Simulation summary

| formula | space group | case | functional | remark | result |
|---|---|---|---|---|---|
| Ag monomer on bare TiC(100) | - | - | transition-state theory on r2SCAN+rVV10 | this method missed its lab check on barriers | rate constant k_hop(25 °C) per path, easiest direction 2.1e+08 s⁻¹; rate constant k_hop(100 °C) per path, easiest direction 9.9e+08 s⁻¹; rate constant k_hop(250 °C) per path, easiest direction 5.8e+09 s⁻¹; rate constant k_hop(400 °C) per path, easiest direction 1.5e+10 s⁻¹ |
| reaction of H2O2 with Si(OH)3(SiH(SiH3)2) in water to give H2O and Si(OH)3(OSiH(SiH3)2) | - | un-ionized molecules at 1 M in pure water, without explicit solvation | ωB97M-V/C-PCM//B3LYP-D4 | checked against only a few measurements | Gibbs free energy of reaction at 25 °C -521.4 kJ mol⁻¹ |
| non-crystalline In–Ga–Zn oxide with [In]:[Ga]:[Zn] = 1:4:1 | - | O atom (bonded to 1 In and 3 Zn at 1.95 to 2.12 Å), pristine, quenched model 4 | LAK on r2SCAN geometries | such values missed their lab check; a learned potential made the glass | ¹⁷O quadrupolar coupling constant C_Q 2.02 MHz |
| 4H-silicon carbide | P6_3mc | (As_Si–Cl_C) defect complex, C(h) and Si(h) sites, M = 0 μB (q = 0) and 1 μB (q = -1) | DD-r2SCAN | a lower electronic state was found; depends on the cell's size; such values missed their lab check | emission linewidth at 0 K for hole capture by the -1 charge state 0.43 eV |
| amorphous InGaO_x (In/Ga = 1/1) | - | O atom (bonded to 1 In and 2 Ga; 3.45 Å from the defect) at an O vacancy holding one H (charge +1; as H on metal; the missing O was bonded to 1 In and 2 Ga; nearest metals Ga at 1.6 Å, In at 2.1 Å, Ga at 2.1 Å, In at 3.5 Å and Ga at 3.7 Å) | LAK on r2SCAN geometries | such values missed their lab check; a learned potential made the glass | ¹⁷O quadrupolar coupling constant C_Q 5.13 MHz |
| H-covered InN(0001)-2×2 with N adatoms | - | reaction NH2(g) + H* → NH3(g) (abstraction by a radical) at a surface N adatom, 1.30 nm² cell | r2SCAN+rVV10 | this method missed its lab check on barriers | saddle-point energy relative to the separated reactants -0.89 eV; reverse reaction barrier relative to the adsorbed product state 0.02 eV |
| XeF2* on bixbyite In2O3(111) fluorinated with 3.4 bridging F per nm² | - | coverage 0.56 per nm², reacted: split into XeF (on O) and F (on In), 1 Xe-F bond opened | ωB97M-V//r2SCAN+rVV10 | not checked against measurements; other products may be lower | energy change on reactive adsorption of the gas-phase molecule (negative if exothermic) -1.05 eV |
| amorphous GaZnO_x (Ga/Zn = 1/2) | - | O atom (neighbours Ga at 1.86 Å (which has 4 O), Ga at 1.90 Å (5 O), Zn at 1.96 Å (4 O); 3.1 Å from the defect) at an O vacancy holding two H (charge 0; as two H on metals; the missing O was bonded to 4 Zn; nearest metals Zn at 1.6 Å, Zn at 1.8 Å, Zn at 2.3 Å, Zn at 2.6 Å and Zn at 3.4 Å) | LAK on r2SCAN geometries | such values missed their lab check; a learned potential made the glass | ¹⁷O quadrupolar coupling constant C_Q 2.66 MHz; quadrupolar asymmetry parameter η_Q 0.47 |
| non-crystalline In–Ga–Zn oxide with [In]:[Ga]:[Zn] = 3:2:1 | - | O atom (neighbours Ga at 1.85 Å (which has 4 O), Ga at 1.97 Å (5 O), In at 2.25 Å (6 O), In at 2.63 Å (6 O)), sample 3, generated by quenching, no defect introduced, smeared by 1 eV, energy axis anchored to the peak position measured for ZnO | LAK with a full core hole on r2SCAN geometries | not checked against measurements; a learned potential made the glass | maximum cross section σ_max of the sole O K-edge absorption peak 1.34 Mb |
| monoclinic HfO2(001) on amorphous SiO2 | - | O atom (bonded to 2 Si at 1.62 to 1.64 Å with an angle of 146°; 1.8 Å from the defect's centre; 2.6 Å into the amorphous SiO2 from the interface) at interstitial H (charge +1; 1.7 Å into the amorphous SiO2 from the interface) in a stack | HSE06 ΔSCF | atoms' shifts narrowly missed their lab check; one small model of the interface | O 1s CLS vs. the same atom with the defect absent 0.84 eV |
| cyclo[CCH2CH2CHCHCH2CH2CH] adsorbed on Ir(111) precovered with 3.7 N per nm² | - | supercell area of 1.61 nm² | rev-vdW-DF2 | this method missed its lab check on clean surfaces | reaction energy of formation from gaseous CH4 and gaseous H2 6.47 eV |
| interstitially incorporated Sn in amorphous Ti38B25N37 | - | relaxed from the largest voids, site-averaged | PBEsol on r2SCAN geometries | not checked against measurements; a learned potential made the glass | formation energy in the Sn-rich limit (bulk Sn reference) 1.34 eV |
| ruthenium monosilicide | Pm-3m | Li_Si defect, chemical-potential range limited by precipitation of the pure elements or by vacancies forming spontaneously, without other compounds as competing phases | PBEsol on r2SCAN geometries | not checked against measurements; may not be converged with the cell's size | solution energy of Li under Ru-rich conditions, relative to bulk Li -1.34 eV; solution energy of Li under Si-rich conditions, relative to bulk Li -0.42 eV |
| β-phase Si3N4(0001) at coverages of 6.0 NH2 nm⁻² and 6.0 NH nm⁻² | - | reaction N-SiH(NMe2)2* + N → N-SiH(NMe2)(NMeCH2)* + NH (hydrogen abstraction by a radical; following N-H* + SiH(NMe2)3 → N-SiH(NMe2)2* + HNMe2; the grafted Si is bonded to one NH of the surface), cell area 1.50 nm² | r2SCAN+rVV10 | charges from the smooth valence density | Bader charge on the reacting C atom in the transition state 0.30 e; Bader charge on the reacting H atom in the transition state 0.26 e; Bader charge on the reacting N atom in the transition state -0.34 e |
| reactant complex of the gas-phase abstraction Cu(dmap)2 + OH → Cu(CH3N(CH2)CH2CH(CH3)O)(dmap) + H2O | - | singlet; dmap: 1-dimethylamino-2-propoxide | PBE0-D3(BJ)//ωB97X-D3(BJ) | not checked against measurements | ΔH(298 K) relative to separated reactants -93.3 kJ mol⁻¹ |
| monoclinic ZrO2 | P21/c | Ag on Zr's site, charge +2, spin 1/2, about C1 symmetry, nucleus: O with 3 Zr at 2.07 to 2.13 Å, 2.67 Å from the atom with the most spin | r2SCAN on HSE06 geometries | a lower, rearranged state exists; the sign means little, as η is near 1 | e²qQ/h for ¹⁷O -0.87 MHz |
| H2O2* dissociation to OOH* and H* on the Rh(111) surface at a Cp precoverage of 1.9 nm⁻² | - | supercell area of 1.57 nm² | optB88-vdW//rev-vdW-DF2 | the same calculation in rev-vdW-DF2 missed its lab check on clean surfaces' barriers; a reactant or product has no intact minimum; further bonds break past the saddle | activation energy (E_a) relative to the adsorbed reactant state 0.56 eV |
| a-ZnSnO3 | - | reaction Sn-O + H2 → Sn-H + H-O of one molecule with one Sn-O bond, at one 1.96 Å bond picked for a low product, with the attacked Sn bonded to 5 O, and the leaving O to 1 Sn and 2 Zn at angles of 110° and 112° to the bond, at the transition state | r2SCAN+rVV10 | a learned potential made the glass; other bonds change too; reducing the cations instead may be far more favourable; the attacked bond doesn't fully break | imaginary frequency ω_i of the unstable mode in an otherwise rigid glass 129 cm-1; internuclear distance r between the attacked tin and the leaving oxygen 2.00 Å; internuclear distance r between the target tin and the molecule's hydrogen atom that attacks it 2.39 Å; attacking hydrogen–transferred hydrogen separation 0.78 Å; interatomic distance between the departing O and the migrating H 1.83 Å |
| γ-InSe (R3m) with P on 2% of the Se sites (3.4×10²⁰ cm⁻³) | - | bulk layered crystal, periodic array of neutral dopants, site beside 3 In (in its layer's lower half, along z), at the undoped r2SCAN+rVV10 lattice, site symmetry 3m, no spin-orbit coupling | TASK on r2SCAN+rVV10 geometries | not checked against measurements; another form is close in energy, and other methods may prefer it | depth of the Fermi level below the VBM (pristine host, same hole density, compensating jellium) 0.248 eV |
| wz-ZnO:Na,In with 4.17% Na and 4.17% In as percentages of all cation sites | - | zero stress, one Zn44Na2In2O48 SQS supercell, best unconstrained minimum-energy path found for switching 48 f.u. | GGA-PBEsol | not checked against measurements | switching barrier E_b 52.5 meV per formula unit |
| germanium | Fd-3m | Mn_Ge at the 90° Shockley partial, Burgers vector 1/6⟨112⟩, line along ⟨110⟩, glide plane (111), core structure: glide set, with the single-period reconstruction, one defect per 16.1 Å of line | r²SCAN | - | nearest-neighbour distance of Mn in the bulk, charge state -2 2.44 Å; q_Löwdin(Mn), bulk, defect charge -2 1.01 e; Hirshfeld moment on the Mn atom in the bulk crystal (q = -2) 4.19 μ_B |
| ferroelectric lithium tantalate | R3c | Sb_Ta defect | DD-RSH-CAM | a further charge may be stable | most positive thermodynamically stable charge state 1 e |
| amorphous InZnO_x (In/Zn = 1/1) | - | In atom (bonded to 5 O; 3.98 Å from the defect) at an O vacancy (charge +2; the missing O was bonded to 4 In; nearest metals In at 2.2 Å, In at 2.3 Å, In at 2.4 Å, In at 2.8 Å and Zn at 3.2 Å) | LAK on r2SCAN geometries | such values missed their lab check, which had only other elements; a learned potential made the glass | C_Q (e²qQ/h) of ¹¹⁵In 221 MHz |
| one Mg atom on free-standing monolayer 1T-PtSe2 with one Pt vacancy | - | - | RPBE on r2SCAN+rVV10 geometries | the same calculation in r2SCAN+rVV10 missed its lab check; may not be converged | transition-state energy for penetration relative to the free atom -0.65 eV; energy at the through-sheet saddle point with respect to an adatom on the defect-free sheet -0.32 eV |